## CsCl-type ScMg, (110) surface plane, 12.6 Å thick film
WC results
density of states at the Fermi level: 1.330 states/eV per atom